Compound	Space group	Method	ε″ (interband, 0.5 eV)	ε″ (interband, 0.75 eV)	ε″ (interband, 1 eV)	ε″ (interband, 1.25 eV)	ε″ (interband, 1.5 eV)	ε″ (interband, 2 eV)
YRu4As12	Im-3, #204	r²SCAN	21	6.6	5.8	7.8	16	16